With PBE, we obtain for SrNiOTe (Cmcm) (at 2 GPa) (remark: doubtful: the average over energy may be far from the value at the Fermi level itself, and can even change the other way) a density of states within about 0.2 eV of the Fermi level of 0.452 states/eV per atom.
Calculations on WMo3S8 (Pm) with rev-vdW-DF2 yield a density of states within about 0.4 eV of the Fermi level of 0.321 states/eV per atom.
With PBEsol, we obtain for monoclinic ReNiS4 (P2/m) a density of 6.918 g/cm³, a mean distance to the nearest neighbour of 2.260 Å, a lattice constant a of 4.773 Å, a lattice constant b of 3.328 Å, a lattice constant c of 5.639 Å and a β of the conventional cell of 90.43 °.
With r2SCAN, we obtain for tetragonal NbTiC2 (P4/mmm) (+3% equibiaxial strain in (001)) a density of states within about 0.2 eV of the Fermi level of 0.321 states/eV per atom and a mean Fermi velocity of 6.626 10⁵ m/s.
With r2SCAN, we obtain for rock salt SnSb a bulk modulus of 58 GPa.
With mBJ, we obtain for orthorhombic MnSiN2 (Pna21) a mean electron effective mass of 2.78 electron masses.
With PBE, we obtain for tetragonal ordered SrHf0.5Ti0.5O3 (P4/m) (-0.75% equibiaxial strain in (001)) a mean electron effective mass of 0.69 electron masses.
With PBE, we obtain for LaFe2P2 (I4/mmm) (+1.6% biaxial strain in the (001) plane, other dimensions held) a density of states within about 0.2 eV of the Fermi level of 0.720 states/eV per atom and a mean in-plane stress, positive in tension of 5.298 GPa.
With SevenNet-0 (machine-learned potential), we obtain for GdMn2AlAs (I4mm) a volume of 16.8 Å³ per atom.
With LDA, we obtain for a two-dimensional crystal of Bi3SbS6 a formation energy of -0.38 eV per atom.
With PBEsol, we obtain for TiIrSi (Pnma) a density of 10.40 g/cm³, a mean distance to the nearest neighbour of 2.472 Å, a lattice constant a of 6.208 Å, a lattice constant b of 3.841 Å, a lattice constant c of 7.184 Å and a mean distance from the Ir site to its 4 nearest neighbours of 2.392 Å.
With PBE, we obtain for rhombohedral Ni12YB6 (R-3m) a net magnetic moment of 0.00 μB per atom.